{"formula": "tetragonal RbEuSb", "sg": "P4/nmm", "xc": "r2SCAN+rVV10", "mean electron mass [electron masses]": 0.83}
{"formula": "tetragonal Np2O2Te", "sg": "I4/mmm", "xc": "r²SCAN", "mean electron mass [electron masses]": 2.50}
{"formula": "Ag2AlBSe4", "sg": "I-4", "xc": "r²SCAN", "mean electron mass [electron masses]": 0.17}
{"formula": "triclinic KYHP3O10", "sg": "P-1", "xc": "r²SCAN", "mean electron mass [electron masses]": 0.55}
{"formula": "InAl2CrSe6", "sg": "C2/c", "xc": "r²SCAN", "mean electron mass [electron masses]": 7.00}
{"formula": "orthorhombic RaLa2Cr2TiO9", "sg": "Cmmm", "xc": "r2SCAN+U", "mean electron mass [electron masses]": 3.60}
{"formula": "rhombohedral AgH3F4", "sg": "R-3c", "xc": "r²SCAN", "mean electron mass [electron masses]": 0.58}
{"formula": "triclinic CoV5O12", "sg": "P1", "xc": "r2SCAN+U", "mean electron mass [electron masses]": 6.00}
{"formula": "monoclinic CsRb3Ag2Bi2", "sg": "Pm", "xc": "r2SCAN+rVV10", "mean electron mass [electron masses]": 0.23}
{"formula": "monoclinic Cs3K2P4", "sg": "C2/m", "xc": "r2SCAN+rVV10", "mean electron mass [electron masses]": 0.97}
{"formula": "trigonal K2NaRhCl6", "sg": "P-3m1", "xc": "r2SCAN+rVV10", "mean electron mass [electron masses]": 1.50}
{"formula": "triclinic C13H16N4O2", "sg": "P-1", "xc": "r2SCAN+rVV10", "mean electron mass [electron masses]": 2.70}